Simulation summary

Ba2LaNbO6 (space group No. 12) (biaxial ε∥ = -3.6%, (001) plane) was studied in PBE, where its calculated lowest direct bandgap equals 3.217 eV.
Within MACE-MPA-0 (machine-learned potential), ordered Ge0.25Si0.75O2 (space group No. 149) (P312 atomic arrangement with 50% mixed pairs) is found to have a volume per atom of 16.8 Å³/atom.